Calculated properties

We ran r2SCAN+rVV10//rev-vdW-DF2 on SiBrI2(ads) → SiBrI(ads) + I(ads) on Si-terminated TaSi2(10-12) (remark: not checked against measurements; the surface itself rearranges) and found that its reaction energy (each species adsorbed separately) is -0.53 eV. When alpha-Zr (space group P63/mmc) (r2SCAN structure) is calculated with LAK + Boltzmann transport with a constant mean free path (remark: the same calculation in r2SCAN missed its lab check), the apparent carrier density from the size of the mean Hall coefficient at 295 K is 4.04 ×10²² cm⁻³ and the Hall mobility at 295 K per nm of mean free path is 1.03 cm²/(V s). We ran scalar-relativistic MP2 on a pair of neutral Te and Hf atoms in vacuum (lowest electronic state found, relative to the separated-atom limit) (remark: not checked against measurements; lacks spin-orbit coupling, which matters here) and found that its interaction energy (1.8 Å apart) is 7.496 eV, its interaction energy (2 Å apart) is -0.177 eV, its interaction energy (2.2 Å apart) is -3.475 eV and its interaction energy (2.4 Å apart) is -4.501 eV. When the reaction PH3(g) + H* → PH2* + H2(g) (exchange with a surface group; the two bonds swap partners) at a surface Si atom on H-covered Si(111) (1.15 nm² cell) is calculated with r2SCAN+rVV10, the zero-point correction to the activation barrier (from the adsorbed state) is -0.08 eV, the zero-point correction to the transition-state energy (relative to the separated reactants) is -0.05 eV, the zero-point correction to the adsorption energy before reaction is 0.03 eV and the zero-point correction to the reaction energy (from the separated reactants to the separated products) is -0.10 eV.